We ran LDA on a neutral interstitial hydrogen atom in monoclinic Sc3Se2Si in C2/c, #15 (36-site supercell, all Δμ = 0 relative to the elemental phases) (remark: doubtful: it includes the strain energy of another functional's geometry) and found that its formation energy is -0.03 eV.

When the (11-20) surface of Ru5Pt in P-6m2 (8.1 Å film) is calculated with r²SCAN+SOC (remark: doubtful: it includes the strain energy of another functional's geometry), the surface energy is 3.29 J/m².